compound & space group & case & theory & remark & result \\
\hline
Ca5ZnO6 & C2/m & (010) surface, 5.0 Å film & vdW-DF3-opt2 & - & electron affinity χ 2.38 eV \\
La2Zn4GaAl3 & P-4m2, #115 & neutral La-site vacancy, simulation box of 30 atoms & DFT (r2SCAN) & - & density of states N(E) averaged over approximately EF ± 0.4 eV 0.338 states/eV per atom \\
Ca2ScPt7P3 & I-4m2, #119 & neutral Pt-site vacancy (site 2 of 4), supercell size: 26 atoms, reference: pure elements & optB86b-vdW & doubtful: it includes the strain energy of another functional's geometry & formation enthalpy 1.70 eV \\
SnSi8C & Cm & (010) surface, 3.7 Å film & SCAN & - & ionization energy 5.32 eV \\
CrPtNi6 & Fmmm & - & DFT-PBEsol & - & density of states N(E) averaged over approximately EF ± 0.4 eV 1.545 states/eV per atom; spin polarization around the Fermi energy 26.69 %; largest on-site spin moment 1.415 Bohr magnetons \\
Mg2ScPd2 & P-3m1, #164 & - & PET-OMAD-S (machine-learned potential) & - & polycrystalline shear modulus in the Voigt-Reuss-Hill approximation 29.73 GPa; E_Hill 79.36 GPa; C11 122.5 GPa; C12 65.78 GPa; C13 56.29 GPa; C33 118.8 GPa \\
BaMnRhP2 & I-4m2, #119 & (100)-oriented surface, film thickness 5.9 Å & SOGGA & - & total magnetic moment per atom 0.43 μ_B/atom \\
AgInBi & Immm, #71 & (100)-oriented surface, film thickness 8.3 Å & r2SCAN+D4 & - & work function 4.14 eV \\
BaMnP2Se8 & P-3, #147 & Si on the P site, substituted fraction x = 1/6 & DFT (r2SCAN) & - & cell parameter a 6.235 Å; lattice parameter c 8.994 Å; mean dopant-site bond length (CN = 4) 2.277 Å; volumetric strain based on volume per atom -0.411 % \\
Pt7ZnSi2 & I4/mmm, #139 & neutral interstitial Si, supercell size: 30 atoms, reference: pure elements & DFT-PBEsol & - & formation enthalpy 0.31 eV \\
Ta2W2Ir & I4/mmm, #139 & - & HSEsol+SOC & - & density of states N(E) averaged over approximately EF ± 0.4 eV 0.554 states/eV per atom \\
WSTe & R3m & - & r2SCAN+D3(BJ) & - & electron effective mass 0.64 m0 \\
Ir2BiSbSe2 & P2_1, #4 & - & rSCAN & - & directional harmonic mean hole mass ⟨1/mh*⟩⁻¹ 0.361 m0; median of the optical transition energies 3.350 eV \\
Nb5Fe & C2/m, #12 & - & PET-OMat-S (machine-learned potential) & - & θD^el 270.6 K \\
wolframite-type gallium orthotantalate & - & (001)-oriented surface, film thickness 7.4 Å & hybrid DFT (HSE06) & - & electron affinity χ 3.23 eV \\
Y2Au2Sn & P4_2/mnm, #136 & neutral Y-site vacancy (site 2 of 2), simulation box of 40 atoms & DFT (r2SCAN) & doubtful: a label or description may not fit the structure that was computed & density of states N(E) averaged over approximately EF ± 0.4 eV 0.472 states/eV per atom \\
Sr2ScO3Cl & P4/nmm, #129 & neutral Cl-site vacancy, simulation box of 28 atoms & DFT-PBEsol & - & total spin moment ms of the cell 1.004 Bohr magnetons; largest on-site spin moment 0.045 Bohr magnetons \\
Zr4VCN4 & P1, #1 & neutral N-site vacancy (site 4 of 4), simulation box of 30 atoms & v2-sregTM & - & density of states N(E) averaged over approximately EF ± 0.4 eV 0.423 states/eV per atom \\
orthorhombic silicon diphosphide & Pnma, #62 & two-dimensional (2D) nanosheet, 1L & r2SCAN+D3(BJ) & - & mean nearest-neighbor separation 2.245 Å; vertical height h between the lowest and highest atoms 5.560 Å; cell parameter a 3.433 Å; b-axis length 10.08 Å \\
B20 cobalt monosilicide & P2_13, #198 & vanadium on the Co site, substituted fraction x = 1/16 & WC & doubtful: it includes the strain energy of another functional's geometry & substitution energy 1.65 eV \\
In2BiTe & Cmcm & (001) surface, 9.2 Å film & WC & doubtful: it includes the strain energy of another functional's geometry & surface formation energy 0.33 J/m^2 \\
Cd3HgS4 & Amm2 & - & WC & - & directional harmonic mean hole mass ⟨1/mh*⟩⁻¹ 0.207 m0 \\
Ta3Mo & I4/mmm, #139 & (100)-oriented surface, film thickness 11.5 Å & EAM (force field) & - & surface formation energy 2.09 J/m^2 \\
PdPt5NiSn & Pmmm & - & DFT (r2SCAN) & - & volume 15.2 Å^3/atom \\